Computed values

Crystal & Symmetry & System & Theory & Result \\
\hline
InO3Ti & R3c & - & LDA & mean density of states in a window of roughly ±0.4 eV centred on E_F 0.368 states/eV per atom \\
Co2Mo & I41/amd & substitutional W impurity at the Mo site, 1-in-8 doping, with -1.2% equibiaxial strain parallel to (001) & GGA-PBE & mean density of states in a window of roughly ±0.4 eV centred on E_F 1.513 states/eV per atom; electron spin polarization in an energy window around E_F -17.75 %; total spin moment per cell 10.89 Bohr magnetons; largest single-site spin moment (m_max) 0.638 Bohr magnetons \\